Calculated properties

r²SCAN+D3(BJ) run on HgBr2 (P42/nmc), -3% biaxial strain in the (001) plane finished: strain normal to the (001) plane = 4.997 %
GGA-PBE run on Cu2GePbSe4 (I-4, tetragonal), biaxially strained by -3% in the (001) plane finished: strain normal to the (001) plane = 4.015 %
GGA-PBEsol run on Hf2O9Sr3Zr (P4/mmm, tetragonal), biaxially strained by +1.5% in the (001) plane finished: strain normal to the (001) plane = -0.600 %
GGA-PBEsol run on ordered W0.75Mo0.25O3 (P4, tetragonal), biaxially strained by -2% in the (001) plane finished: strain normal to the (001) plane = 0.714 %
GGA-PBEsol run on C2Co3Fe3Zn2 (P4mm, tetragonal), biaxially strained by +1% in the (001) plane finished: strain normal to the (001) plane = -0.483 %
GGA-PBE run on Co2Fe3Mn (P4/mmm, tetragonal), biaxially strained by -2% in the (001) plane finished: strain normal to the (001) plane = 2.484 %
r²SCAN run on TiNb3CN3 (P4/mmm), +1% biaxial strain in the (001) plane finished: strain normal to the (001) plane = -0.706 %
DFT-LDA run on CaClF (P4/nmm, tetragonal), biaxially strained by +0.75% in the (001) plane finished: strain normal to the (001) plane = -0.899 %